Calculations on ordered Al$_{0.75}$In$_{0.25}$N in Cm, No. 8 (+1.5% uniaxial strain along [010], other dimensions held) with PBEsol yield an electron band mass of 0.23 m_0.
Calculations on Al1 Lu2 O6 Sc1 in I4/m, No. 87 (at 16 GPa) with mBJ yield an electron band mass of 0.89 m_0.
With BLYP, we obtain for O9 Pb3 Sn1 Ti2 in Cm, No. 8 (-0.5% uniaxial strain along [010]) (remark: doubtful: the cell may not be fully relaxed) an electron band mass of 1.23 m_0.
Calculations on Bi1 Cs1 O2 in R$\bar{3}$m, No. 166 with PBE yield an electron band mass of 0.34 m_0.
Calculations on ordered K$_{0.5}$Li$_{0.5}$TaO$_{3}$ in R3, No. 146 with PBE yield an electron band mass of 0.77 m_0.
With PBEsol+D3(BJ), we obtain for PbFCl-type LaOCl (+1.5% biaxial strain in the (100) plane) an electron band mass of 0.92 m_0.
With PBEsol, we obtain for B1 In1 N2 in R3m, No. 160 an electron band mass of 0.17 m_0.
Calculations on Al2 Ba1 O6 Ti1 in R32, No. 155 with PBEsol yield an electron band mass of 1.00 m_0.
With WC, we obtain for Ge1 O7 Si1 Y2 in Cm, No. 8 (-1% biaxial strain in the (001) plane) an electron band mass of 0.47 m_0.
Calculations on KAu2Br3 in Cmcm with PBE+D3 yield an electron band mass of 0.83 m_0.
With LAK, we obtain for AlBAs2 in I212121 an electron band mass of 0.38 m_0.
Experimentally, Si3N4 (amorphous) has an electron mass of 0.5 m_e (film, approximate value). With r2SCAN, we obtain for γ-Si3N4 in Fd-3m (-1.6% biaxial strain in the (110) plane) an electron band mass of 0.39 m_0.
Calculations on La1 Li1 O7 V2 in I$\bar{4}$m2, No. 119 (+3% uniaxial strain along [110]) with PBEsol+U yield an electron band mass of 0.51 m_0.
Calculations on ordered Ga$_{0.5}$Al$_{0.5}$Se$_{0.5}$S$_{0.5}$ in P3m1, No. 156 with PBE+D3(BJ) yield an electron band mass of 0.54 m_0.
With PBE, we obtain for Mg2 O4 Zr1 in Imma, No. 74 (+1% uniaxial strain along [010]) an electron band mass of 1.23 m_0.
With LDA, we obtain for Ga2 Ge2 O5 in P$\bar{3}$m1, No. 164 an electron band mass of 0.19 m_0.
With PBE, we obtain for ordered Cd$_{0.25}$Zn$_{0.75}$S in Cm, No. 8 (at 12 GPa) an electron band mass of 0.19 m_0.
Calculations on ordered WSe$_{1.75}$Te$_{0.25}$ in P3m1, No. 156 (-1.5% biaxial strain in the (0001) plane) with PBE+D3(BJ) yield an electron band mass of 0.44 m_0.
With PBE, we obtain for ordered Sr$_{0.5}$Ca$_{0.5}$Mo$_{0.5}$W$_{0.5}$O$_{4}$ in I$\bar{4}$, No. 82 (remark: doubtful) an electron band mass of 3.07 m_0.
With PBEsol, we obtain for Al1 Ga2 N3 in Cmc2$_{1}$, No. 36 (-1.6% biaxial strain in the (001) plane) an electron band mass of 0.24 m_0.
Calculations on Ag1 F4 Ni1 Tl1 in I4mm, No. 107 with LDA+U yield an electron band mass of 0.68 m_0.
With PBE+D3(BJ), we obtain for MgSn5O6 in Cm (at 5 GPa) (remark: doubtful: the gap is so narrow that the bands may be inverted) an electron band mass of 0.21 m_0.
With WC, we obtain for ordered CaZr$_{0.5}$Ti$_{0.5}$O$_{3}$ in Amm2, No. 38 (remark: doubtful: it relaxed to a cell whose proportions differ from the given one's by over 8%) an electron band mass of 0.74 m_0.
Calculations on PdZnP4 in Pc (-2% uniaxial strain along [001]) with PBEsol yield an electron band mass of 0.30 m_0.
Calculations on MgSnGe2O7 in C2 with r2SCAN yield an electron band mass of 0.32 m_0.
With mBJ, we obtain for Li2CdSnS4 in Pmn21 an electron band mass of 0.42 m_0.
With LDA, we obtain for ordered ZnTe$_{0.5}$Se$_{0.5}$ in P3m1, No. 156 an electron band mass of 0.07 m_0.
Calculations on YScInN3 in P3m1 (+2.4% shear strain between [11-20] and [0001]) with PBE (remark: doubtful) yield an electron band mass of 0.49 m_0.
With LDA, we obtain for ordered In$_{0.125}$Ga$_{0.875}$Se$_{0.875}$S$_{0.125}$ in P3m1, No. 156 (+0.75% shear strain between [1-100] and [0001]) an electron band mass of 0.11 m_0.
With r2SCAN, we obtain for ordered Ge$_{0.125}$Si$_{0.875}$C in P3m1, No. 156 an electron band mass of 0.36 m_0.
Calculations on Bi1 Cu1 O2 in Immm, No. 71 (-1.5% biaxial strain in the (010) plane) with PBEsol yield an electron band mass of 0.35 m_0.
Calculations on a free-standing 2D crystal of Mo1 S2 (+2.4% biaxial strain in its plane) with RPBE yield an electron band mass of 0.42 m_0.